{"compound": "SrPd6Sb4", "space_group": "P-6m2", "method": "r2SCAN meta-GGA", "D(E_F) [per eV per atom]": 0.40}
{"compound": "AlCuZr", "space_group": "P6̄2m", "method": "r2SCAN meta-GGA", "D(E_F) [per eV per atom]": 0.36}
{"compound": "ZrCo2Al5", "space_group": "I4/mmm", "method": "r2SCAN meta-GGA", "D(E_F) [per eV per atom]": 0.40}
{"compound": "Ge₃SiTi₂", "space_group": "C222₁", "method": "r2SCAN meta-GGA", "D(E_F) [per eV per atom]": 0.35}
{"compound": "Cu₂NaSb₂Y", "space_group": "P3̄m1", "method": "r2SCAN meta-GGA", "D(E_F) [per eV per atom]": 0.14}
{"compound": "Ti4ZnBi", "space_group": "Cmmm", "method": "r2SCAN meta-GGA", "D(E_F) [per eV per atom]": 0.50}
{"compound": "Pd₇Y₃", "space_group": "C2/m", "method": "r2SCAN meta-GGA", "D(E_F) [per eV per atom]": 0.32}
{"compound": "Ba₃Ga₈In₃", "space_group": "Immm", "method": "r2SCAN meta-GGA", "D(E_F) [per eV per atom]": 0.35}
{"compound": "Ni₁₂P₇Sc₂", "space_group": "P6̄", "method": "r2SCAN meta-GGA", "D(E_F) [per eV per atom]": 0.52}
{"compound": "GeOsZr", "space_group": "P6̄2m", "method": "r2SCAN meta-GGA", "D(E_F) [per eV per atom]": 0.44}
{"compound": "Ag3CrF7", "space_group": "Cmmm", "method": "r2SCAN+U", "D(E_F) [per eV per atom]": 0.41}
{"compound": "MgIn15Bi4", "space_group": "P4/mmm", "method": "r2SCAN+rVV10", "D(E_F) [per eV per atom]": 0.42}
{"compound": "LaNi2ZnAl4", "space_group": "Immm", "method": "r2SCAN meta-GGA", "D(E_F) [per eV per atom]": 0.36}
{"compound": "BaGe₂LaZn₂", "space_group": "P3̄m1", "method": "r2SCAN meta-GGA", "D(E_F) [per eV per atom]": 0.53}
{"compound": "Sr3Pa2PuAs6", "space_group": "C2/m", "method": "r2SCAN+rVV10", "D(E_F) [per eV per atom]": 0.59}
{"compound": "Al₂NiPt₂ZnZr₃", "space_group": "Amm2", "method": "r2SCAN meta-GGA", "D(E_F) [per eV per atom]": 0.54}
{"compound": "Al₂TiZr", "space_group": "P4/mmm", "method": "r2SCAN meta-GGA", "D(E_F) [per eV per atom]": 0.48}
{"compound": "La₈Mg₂Y", "space_group": "C2/m", "method": "r2SCAN meta-GGA", "D(E_F) [per eV per atom]": 1.13}
{"compound": "CdHg₄Se₅", "space_group": "P3m1", "method": "r2SCAN+rVV10", "D(E_F) [per eV per atom]": 0.005}
{"compound": "As₈Cu₃Zr₄", "space_group": "P4̄m2", "method": "r2SCAN meta-GGA", "D(E_F) [per eV per atom]": 0.32}
{"compound": "Ca₄Ni₄Sn₃", "space_group": "Cmcm", "method": "r2SCAN meta-GGA", "D(E_F) [per eV per atom]": 0.49}
{"compound": "ScZr3Zn8", "space_group": "R3m", "method": "r2SCAN meta-GGA", "D(E_F) [per eV per atom]": 0.35}
{"compound": "Fe₂GaNb", "space_group": "P4/mmm", "method": "r2SCAN meta-GGA", "D(E_F) [per eV per atom]": 0.35}
{"compound": "Cr2MnC", "space_group": "Cmcm", "method": "r2SCAN meta-GGA", "D(E_F) [per eV per atom]": 0.75}